Computed values

Ca₂CoRh₄B₄ (space group Fmmm)
functional: r2SCAN
volume: 12.9 Å³ per atom

VFeCoNi (space group Pmmm)
functional: r2SCAN
volume: 11.3 Å³ per atom

Zr₃Ru₂Ga₄ (space group C2/m)
functional: r2SCAN
volume: 17.5 Å³ per atom

LaPS (space group Pnma)
functional: r2SCAN
volume: 22.9 Å³ per atom

CaCu2(P2O7)2 (space group P-1)
functional: r2SCAN
volume: 12.6 Å³ per atom

CsNaFe₂Br₈ (space group P1̄)
functional: r2SCAN+U+rVV10
volume: 35.1 Å³ per atom

MgCdSeS (space group P3m1)
functional: r2SCAN+rVV10
volume: 25.5 Å³ per atom

Na₂DyPuO₆ (space group R3)
functional: r2SCAN
volume: 13.8 Å³ per atom

LaRhPtIn (space group P6̄m2)
functional: r2SCAN
volume: 21.5 Å³ per atom

LiThAlSi₂ (space group I4̄m2)
functional: r2SCAN
volume: 18.5 Å³ per atom

Mg2InNbO6 (space group R3)
functional: r2SCAN
volume: 11.2 Å³ per atom

Y2Pt5B (space group Cm)
functional: r2SCAN
volume: 18.1 Å³ per atom

Sr₃Ni₄Ga₂ (space group C2/m)
functional: r2SCAN
volume: 20.9 Å³ per atom

CaMn2Cm2Ti2O12 (space group P1)
functional: r2SCAN+U
volume: 11.4 Å³ per atom

Y₁₀PdCd₃ (space group P6₃/mmc)
functional: r2SCAN
volume: 28.8 Å³ per atom

Ba₂ThRuO₆ (space group C2/m)
functional: r2SCAN
volume: 15.5 Å³ per atom